DFT results

When IrPtAg2Cu6 (Pm, monoclinic) is calculated with r²SCAN+rVV10, the ΔH_f is 0.06 eV per atom. We ran MACE-MPA-0 (machine-learned potential) on CaCuC2 (Amm2, orthorhombic) (remark: without LO-TO splitting) and found that its maximum zone-center phonon frequency (no LO-TO splitting) is 1619 cm^-1. When ordered Mg0.75Hg0.25S (Cmmm, orthorhombic) is calculated with r²SCAN-L, the calculated direct gap E_g,dir is 0.573 eV. We ran PBEsol on RbZnP (P4/nmm, tetragonal) and found that its elastic stiffness coefficient c44 is 11.75 GPa, its Hill-averaged Poisson ratio is 0.219, its longitudinal sound velocity v_l (polycrystalline) is 3.377 km s⁻¹, its polycrystalline transverse sound velocity is 2.026 km s⁻¹ and its θ_D^el is 233.0 K. We ran r²SCAN on Ba3In2O6 (I4/mmm, tetragonal) (+2% biaxial strain parallel to (110), zero out-of-plane strain) and found that its avg. NN distance r_NN is 2.282 Å, its minimum distance from In to its nearest neighbors is 2.093 Å and its first-shell In bond distance (max.) is 2.162 Å. We ran PBEsol on AuGaSe2 (P42/m, tetragonal) and found that its θ_D^el is 102.9 K. When In2Ga2S2TeSe (Pm, monoclinic) is calculated with PBEsol, the bulk modulus B_0 is 29 GPa. When AgCuIn2Te4 (I-4, tetragonal) is calculated with r²SCAN (remark: without LO-TO splitting), the maximum zone-center phonon frequency (no LO-TO splitting) is 170 cm^-1. When Sc3Al3N2O6 (C2/m) is calculated with MACE-MPA-0 (machine-learned potential), the bulk modulus B_0 is 167 GPa. We ran rVV10 on Bi4S4Br2ICl (Fmm2, orthorhombic) (remark: doubtful: it relaxed to a cell whose proportions differ from the given one's by over 8%) and found that its ΔH_f is -0.71 eV per atom. When Sc2ZnGeO6 (R3, rhombohedral) is calculated with SevenNet-0 (machine-learned potential), the lowest zone-center optical phonon frequency (negative if imaginary) is 90.98 cm^-1. We ran LDA on WRuNi2 (I4/mmm, tetragonal) and found that its density of states within about 0.2 eV of the Fermi energy is 1.029 states/eV per atom and its average band velocity magnitude at E_F is 2.581 10⁵ m/s. When Ga4Al3N5As2 (Cm, monoclinic) is calculated with PET-MAD-S 1.6 (machine-learned potential), the θ_D^el is 539.3 K. We ran PBEsol on gallium antimonide (GaSb) (R-3m, rhombohedral) (-1% [0001] uniaxial strain) and found that its cell volume per atom is 28.6 Å³/atom. When Mo3SnS7Te (P3m1, trigonal) (-0.5% [1-100] uniaxial strain) is calculated with HSE06+D3(BJ), the calculated E_g is 0.00 eV. We ran HSE06 on SrCu2SiS3Se (P1) (remark: without LO-TO splitting) and found that its maximum zone-center phonon frequency (no LO-TO splitting) is 521 cm^-1. We ran HSE06 on Ti4ZnInN2 (P-6m2, hexagonal) and found that its bulk modulus B_0 is 155 GPa. We ran GFN1-xTB (tight binding) on In6AlP7 (I-4m2) and found that its cell volume per atom is 25.7 Å³/atom. We ran r²SCAN on CuAuGa2S4 (I-4) and found that its ΔH_f is -0.59 eV per atom. When ordered In0.5Al0.5 (C2/m, monoclinic) is calculated with WC, the cell volume per atom is 21.5 Å³/atom. We ran r²SCAN on TiNiGe (Pnma, orthorhombic) (biaxially strained by -1.5% in the (001) plane) (remark: without LO-TO splitting) and found that its maximum zone-center phonon frequency (no LO-TO splitting) is 325 cm^-1. When Fe3Pt2Ni (P4/mmm, tetragonal) is calculated with PET-OMat-S (machine-learned potential), the cell volume per atom is 13.1 Å³/atom. When Cs2NaTlF6 (Fm-3m, cubic) is calculated with LDA, the mean clamped-ion dielectric constant is 2.508, the directionally averaged long-wavelength refractive index is 1.584 and the extraordinary minus ordinary refractive index is 0.000. When NbPtAg4 (F-43m) (on the lattice of NbPtCu4) is calculated with r²SCAN, the avg. NN distance r_NN is 2.524 Å and the mean distance d_avg of the 6 nearest atoms from the Ag site is 2.389 Å. When SrCaC4N4S4 (C2, monoclinic) is calculated with r²SCAN, the lowest zone-center optical phonon frequency (negative if imaginary) is 58.27 cm^-1. We ran PBEsol on Sr2Ag6Al3Ga (P-6m2, hexagonal) and found that its bulk modulus B_0 is 75 GPa. When WAgPtNi (I-4m2) is calculated with r²SCAN, the density of states within about 0.2 eV of the Fermi energy is 0.745 states/eV per atom, the average band velocity magnitude at E_F is 2.983 10⁵ m/s, the Drude ħω_p (rms average over x, y and z) is 3.862 eV, the free-carrier plasma energy in the ab plane is 4.470 eV, the c-axis Drude plasma frequency is 2.191 eV and the ρ_0λ averaged over transport directions is 12.14 10⁻¹⁶ Ω m². We ran HSE06 on δ-WN (P-6m2) (+0.75% shear strain between [0001] and [1-100]) (remark: without LO-TO splitting) and found that its maximum zone-center phonon frequency (no LO-TO splitting) is 506 cm^-1. When Hg2Zn3Se4Te (R3m, rhombohedral) (under 4 GPa pressure) is calculated with HSE06, the calculated E_g is 0.76 eV. When In3Ga2Al2P7 (R3m, rhombohedral) is calculated with PBEsol, the calculated direct gap E_g,dir is 1.048 eV. When Ba2Sc2O5 (C2/m, monoclinic) is calculated with r²SCAN, the static dielectric constant ε_0 is 15.6. We ran PBEsol0 on Li2NaTaS4 (P-42m, tetragonal) (biaxially strained by +3% in the (001) plane) and found that its calculated E_g is 4.87 eV.